First-principles data

SnSiC (P-3m1), -1.5% uniaxial strain along [1-100] by GGA-PBEsol (remark: without LO-TO splitting) → top optical phonon 838 cm⁻¹
La3Si2N3O4 (I-4m2) by MACE-MPA-0 (machine-learned potential) → energy of formation -2.33 eV per atom
CsKHgO2 (I4mm) by GGA-PBEsol → lowest optical phonon at the zone centre (negative if imaginary) 39.66 cm⁻¹, mean electronic relative permittivity 3.269, long-wavelength refractive index (mean over directions) 1.808, birefringence (extraordinary less ordinary index) 0.247
CsRbAuF6 (Cm), biaxial ε∥ = +2%, (010) plane by GGA-PBEsol → energy relative to the unstrained cell 1.476 meV/atom, mean in-plane stress, positive in tension 0.590 GPa
half-Heusler NbFeBi (F-43m) by DD-RSH-CAM → theoretical smallest direct gap 1.592 eV
Ta2CoAl3 (R-3m) by MACE-MPA-0 (machine-learned potential) (remark: without LO-TO splitting) → top optical phonon 456 cm⁻¹
La2AgCu3 (Pmm2) by r²SCAN → electron-phonon coupling constant λ 0.461, electrons' mean free path at 300 K 5.669 nm
Be2Hg2ZnS5 (I-4m2), -2.4% uniaxial strain along [110] by r²SCAN → volume 19.4 Å³ per atom
ScPd2Ga2 (P-3m1) by revTPSS → energy of formation -0.69 eV per atom
AgLaO2 (P63/mmc) by r2SCAN+D4 → energy of formation -2.23 eV per atom
BiSb3Nb4O16 (P1) by r²SCAN → volume 14.0 Å³ per atom
ordered LiGe0.5Si0.5S2 (Fmm2) by r²SCAN (remark: without LO-TO splitting) → top optical phonon 529 cm⁻¹
ZnAu2Sn (Fm-3m) by GGA-PBEsol → energy of formation -0.03 eV per atom
MgCu2SiTe4 (I-42m) by r²SCAN → theoretical smallest direct gap 1.071 eV
Hf3Ru2Ir (P4/mmm) by DFT-LDA → theoretical band gap 0.00 eV
ScZnNiIn (F-43m) by MACE-MPA-0 (machine-learned potential) → shear modulus (Hill average) 42.22 GPa, Young's modulus (Hill average) 110.6 GPa, elastic constant C11 124.3 GPa, elastic constant C12 82.72 GPa, elastic constant C44 67.62 GPa, Poisson's ratio (Hill average) 0.309